Computed values

Co2PtNi4 (space group Imm2) was studied in BEEF-vdW (remark: doubtful: it includes the strain energy of another functional's geometry), where its formation energy from the elements equals 0.0 eV atom⁻¹.
Within r²SCAN, KReF6 (space group Fm-3m) is found to have a formation energy from the elements of -2.5 eV atom⁻¹.
Within PET-OMat-S+D3(BJ) (machine-learned potential), AlPSiS (space group P3m1) is found to have a formation energy from the elements of -0.5 eV atom⁻¹.
WPt5 (space group R32) was studied in DFT-LDA (remark: doubtful: it includes the strain energy of another functional's geometry), where its formation energy from the elements equals -0.2 eV atom⁻¹.
Sc3BiTe2 (space group Immm) was studied in vdW-DF3-opt2, where its formation energy from the elements equals -1.0 eV atom⁻¹.
Within SevenNet-l3i5 (machine-learned potential), Th2NAsO (space group P2/m) is found to have a formation energy from the elements of -2.3 eV atom⁻¹.
CoTi2S4 (space group C2/m) was studied in SevenNet-l3i5 (machine-learned potential), where its formation energy from the elements equals -1.2 eV atom⁻¹.
NaZnHgGaO4 (space group I-4) was studied in GGA-PBEsol, where its formation energy from the elements equals -1.4 eV atom⁻¹.
Within r2SCAN-L, CaSn2Br6 (space group C2/m) (remark: doubtful: it includes the strain energy of another functional's geometry) is found to have a formation energy from the elements of -1.4 eV atom⁻¹.
Within RPA@r2SCAN, B4P3N (space group Imm2) is found to have a formation energy from the elements of -0.2 eV atom⁻¹.
Within DFT-LDA, CaPbO3 (space group Pnma) (remark: doubtful: it includes the strain energy of another functional's geometry) is found to have a formation energy from the elements of -2.1 eV atom⁻¹.
ZrCrB (space group P4/nmm) was studied in SevenNet-0 (machine-learned potential), where its formation energy from the elements equals -0.4 eV atom⁻¹.
MoVPt2Se8 (space group P2) was studied in rev-vdW-DF2, where its formation energy from the elements equals -0.4 eV atom⁻¹.
CuRh5Al9 (space group R3) was studied in r²SCAN, where its formation energy from the elements equals -0.8 eV atom⁻¹.
Within r²SCAN, Hf4Zr2MnZn5 (space group Cm) is found to have a formation energy from the elements of -0.2 eV atom⁻¹.
YMn2GeSi (space group I4mm) was studied in MACE-MPA-0 (machine-learned potential), where its formation energy from the elements equals -0.6 eV atom⁻¹.
Within PET-MAD-S 1.6 (machine-learned potential), Ga5BN6 (space group P-62m) (remark: doubtful: it includes the strain energy of another functional's geometry) is found to have a formation energy from the elements of -0.3 eV atom⁻¹.
Within vdW-DF3-opt2, CdIn2SiAs4 (space group I-42m) is found to have a formation energy from the elements of -0.1 eV atom⁻¹.
Cu2Ta3NbSb6 (space group Fmm2) was studied in r²SCAN, where its formation energy from the elements equals -0.1 eV atom⁻¹.
Ta10Ge7 (space group P-31m) was studied in DFT-LDA (remark: doubtful: it includes the strain energy of another functional's geometry), where its formation energy from the elements equals -0.4 eV atom⁻¹.
Ti2WCo3Ge3 (space group Amm2) was studied in optB88-vdW (remark: doubtful: it includes the strain energy of another functional's geometry), where its formation energy from the elements equals -0.3 eV atom⁻¹.
Within DFT-LDA, Ag2Sn3Se8 (space group C2/m) (remark: doubtful: it includes the strain energy of another functional's geometry) is found to have a formation energy from the elements of -0.2 eV atom⁻¹.
ordered Hf0.75Zr0.25Se3 (space group Cm) was studied in r2SCAN+D3(BJ), where its formation energy from the elements equals -1.2 eV atom⁻¹.
Within optPBE-vdW, Y3LuW4N12 (space group C2) (remark: doubtful: it includes the strain energy of another functional's geometry) is found to have a formation energy from the elements of -1.2 eV atom⁻¹.
Within AM05, Nb6WIr (space group Amm2) (remark: doubtful: it includes the strain energy of another functional's geometry) is found to have a formation energy from the elements of -0.2 eV atom⁻¹.
BaCaAu2As2 (space group P-3m1) was studied in HSE (remark: doubtful: it includes the strain energy of another functional's geometry), where its formation energy from the elements equals -1.0 eV atom⁻¹.
LaPd2SbP (space group P4/nmm) was studied in r²SCAN, where its formation energy from the elements equals -1.0 eV atom⁻¹.
Within r2SCAN+SOC, GaSb (space group R-3m) (remark: doubtful: it includes the strain energy of another functional's geometry) is found to have a formation energy from the elements of -0.1 eV atom⁻¹. As measured, GaSb (F-43m) has a formation enthalpy of -9.9 kcal/mol (298 K).
Within HSE, Li2TlAsI6 (space group R-3) is found to have a formation energy from the elements of -0.8 eV atom⁻¹.
Within r2SCAN+SOC, La2Cd3Ga2 (space group C2/m) (remark: doubtful: it includes the strain energy of another functional's geometry) is found to have a formation energy from the elements of -0.5 eV atom⁻¹.
KSbSSe (space group Cm) was studied in r²SCAN (remark: doubtful: it includes the strain energy of another functional's geometry), where its formation energy from the elements equals -0.8 eV atom⁻¹.
HgZn4S2Te3 (space group R3m) was studied in PET-MAD-S 1.6 (machine-learned potential), where its formation energy from the elements equals -0.6 eV atom⁻¹.